Calculated properties

Crystal; Case; Method; Remark; Result
amorphous HfO₂ with 6.7×10¹⁴ OH/cm²; "(cyclopentadienyl)tris(dimethylamido)hafnium adsorbed on a full inhibitor layer of butylphosphonic acid (bound by BuPO3H2 + OH* → PC4H10O3* + H2O; 3.3 per nm²), less one molecule per cell,, lateral cell area 1.19 nm², under 10 Pa of gas"; transition-state theory on optB88-vdW//r2SCAN+rVV10; "not checked against measurements; one patch of a glass that a learned potential made; with estimated vibrations"; log10 of the fractional coverage of physisorbed or chemisorbed intact molecules in equilibrium with the gas at 250 °C, not counting reactions -1.7
an extra C atom in amorphous Ta2N; mean over cells, without zero-point energy; PBEsol on rescaled r2SCAN geometries; "not checked against measurements; a learned potential made the glass"; solution energy at the most stable site (per atom, from diamond) -1.28 eV
a Si dangling bond (backed by two Si and one Ge) near the interface of HfO2/SiO2 on Si0.75Ge0.25(001) strained to Si; 0.5 Å into the Si0.75Ge0.25 from interface 1, the upper (001) face of Si0.75Ge0.25 against SiO2; HSE; "one site in one model; this method failed its lab check on Si and SiC"; effective U for charge state 0 0.65 eV
gas-phase dissociative ionization e⁻ + In(O)Me → InMe + O⁺ + 2 e⁻; -; r2SCAN-D4//ωB97X-D3(BJ); not checked against measurements; thermochemical reaction threshold ΔE(0 K) 17.30 eV
zb-GaN:Mg,Si with Mg on 4.17% and Si on 4.17% of cation sites; stress-free, Ga₄₄Mg₂Si₂N₄₈ SQS supercell, one configuration; HSE06 on r2SCAN+rVV10 geometries; not checked against measurements; ΔE relative to wurtzite 26.6 meV per formula unit
rock-salt AlN with 6.25% of the cations replaced by Be and 2.08% of the N atoms removed for charge neutrality; stress-free, Al₄₅Be₃N₄₇ SQS supercell, one configuration; r2SCAN+rVV10; this method missed its lab check; ΔE relative to wurtzite 280.5 meV per formula unit
α-alumina; v_Al center, charge +3, spin 2, about C1 symmetry, nucleus: O with 4 Al at 1.86 to 1.97 Å, 2.33 Å from the atom with the most spin; HSE; "a lower, rearranged state exists; the state is in doubt; the ground state is unsure"; "a_iso(¹⁷O) -5.57 MHz; oxygen-17 anisotropic hyperfine constant b, defined by A∥ = a + 2b -4.68 MHz; ¹⁷O quadrupole coupling constant 2.87 MHz; quadrupolar asymmetry parameter ηQ 0.58; site spin magnetisation (Voronoi-cell integration) 0.105 electrons; site-projected net spin of s character (PAW sphere) 0.004 electrons"
gas-phase reaction ZrCp2Cl2 → ZrCpCl2 + Cp; -; ωB97M(2)//PBE0-D3(BJ); not checked against measurements; bond dissociation enthalpy at 298 K 384.2 kJ mol⁻¹
the reaction CH3N(CH)CH3* → CH3N(CH)CH2* + H* on Cu(111); -; RPBE//rev-vdW-DF2; -; energy barrier for the surface reaction from the adsorbed initial state 1.26 eV
a-In–Ga–Zn–O with cation ratio In:Ga:Zn = 1:3:6; "H atom (neighbours Zn at 1.72 Å (which has 3 O), Zn at 1.76 Å (3 O); nearest O at 2.48 and 2.79 Å) at an O vacancy holding two H (charge +1; as two H on metals; the missing O was bonded to 4 Zn; nearest metals Zn at 1.8 Å, Zn at 2.1 Å, Zn at 2.5 Å, Zn at 2.8 Å and Ga at 3.4 Å)"; r²SCAN; "a learned potential made the glass; the structure isn't a minimum in HSE06; this form is never the stable one in HSE06"; spin-up minus spin-down s-electron count in the atomic PAW sphere 0.081 electrons
Ni_N defect in a freestanding h-BN monolayer; -; HSE; -; "stable charge state at midgap Fermi level 0.00 e; largest stable q (signed) 1 e; minimum stable charge state -1 e"
isolated TiO₂(112) slab of 6 cation layers cleaved from bulk anatase (I41/amd); under -2% biaxial strain, clean surfaces; r2SCAN on r2SCAN+rVV10 geometries; "not checked against measurements; these methods wrongly put other TiO2 phases below rutile"; "energy relative to the bulk rutile (P42/mnm) phase without strain 291.5 meV per cation; energy of the equally strained crystal that it was cut from relative to the bulk rutile (P42/mnm) phase without strain -17.5 meV per cation"
cyclo[CCCH₂CH₂CHCHCH₂CH](ads) on Ru(0001); -; rev-vdW-DF2; this method missed its lab check; reaction energy of formation from gaseous CH₄ and gaseous H₂ 6.36 eV
amorphous InGaZnO₄ cooled from the melt at 270 K/ps; "Ga atom (bonded to 4 O; 2.48 Å from the defect) at an O vacancy (charge +2; the missing O was bonded to 1 In, 1 Ga and 1 Zn; nearest metals Zn at 2.0 Å, In at 2.3 Å, Ga at 2.5 Å, Zn at 3.1 Å and In at 3.3 Å)"; r²SCAN; "such values missed their lab check; a learned potential made the glass"; "⁷¹Ga quadrupole coupling constant (C_Q) -21.9 MHz; ηQ 0.88"
amorphous Ga2O3; "Ga atom (bonded to 5 O; 3.24 Å from the defect) at interstitial H (charge -1; as H on metal; nearest metals Ga at 1.6 Å, Ga at 1.7 Å, Ga at 2.5 Å, Ga at 2.6 Å and Ga at 3.2 Å)"; HSE06 on r2SCAN geometries; "such values missed their lab check; a learned potential made the glass; usually not the lowest form at this charge"; ⁷¹Ga quadrupole coupling constant (C_Q) -9.9 MHz
gas-phase reaction BMe2(NMe2) → BHMe2 + MeN=CH2; -; r2SCAN-D4//PBE0-D3(BJ); not checked against measurements; single-step enthalpy barrier at 298 K 238.4 kJ mol⁻¹
reaction FeI(CO)(g) → FeI(g) + CO(g); -; r2SCAN-D4//ωB97X-D3(BJ); "not checked against measurements; a ground state's spin is unsure"; bond dissociation energy at 0 K 2.22 eV
the reaction Mo(CH3NCH2)* → Mo* + CH3NCH2* on Si-terminated tetragonal MoSi2(112); -; harmonic transition-state theory on optB88-vdW//rev-vdW-DF2; "the same calculation in rev-vdW-DF2 missed its lab check on barriers; no saddle was found on the path"; "log10 of the forward rate coefficient in s⁻¹ at 200 °C -0.4; log10 of the forward rate coefficient in s⁻¹ at 300 °C 2.3; log10 of the forward rate coefficient in s⁻¹ at 400 °C 4.2; log10 of the backward rate constant in site⁻¹ s⁻¹ at 300 °C and unit coverages 9.0"
amorphous Si2N2O; reaction Si-N + H2O → Si-OH + H-N of one molecule with one Si-N bond, at one 1.75 Å bond picked as typical, with the attacked Si bonded to 4 N, and the leaving N to 3 Si at angles of 90° and 151° to the bond; r2SCAN+rVV10; "a learned potential made the glass; other bonds change too"; ZPVE contribution to the reactant-complex energy (w.r.t. the infinitely separated molecule and glass) 0.15 eV
gaseous Ir(allyl)(CO)3; name: (allyl)tricarbonyliridium; ωB97M-V//ωB97X-D3(BJ); -; energy change of the cation on relaxation from the neutral geometry -0.69 eV
Si0.5Ge0.5(100), with OH on each dimer's Si and H on its Ge, on alternate sides of the row; "O atom (bonded to 2 Si of the surface; accepting an H bond from O) of reacted H2O2 (split into O (on Si), OH (on Si) and H2O (with OH from the slab, with no bond to the surface)), coverage 0.82 per nm²"; PBEsol ΔSCF on r2SCAN+rVV10 geometries; "one random arrangement of the alloy; other products may be lower"; EB(O 1s) (adsorbate-free surface E_vac = 0, calibrated to one experimental line) 535.88 eV
gas-phase reaction Al(CH3)ClF → AlClF + CH3; -; ωB97M-V//PBE0-D3(BJ); not checked against measurements; ΔHr(T = 298 K) 362.5 kJ mol⁻¹
zircon-type hafnium silicate; v_O center, total spin moment of 0 μB in the 0 charge state and 1 μB in the -1 charge state; HSE; "one charge is never the lowest (negative U); such values missed their lab check"; emission FWHM at 0 K for hole capture in charge state -1 0.53 eV
gaseous VCp2; name: bis(cyclopentadienyl)vanadium; ωB97M-V//ωB97X-D3(BJ); -; ground-state spin multiplicity (2S + 1) 4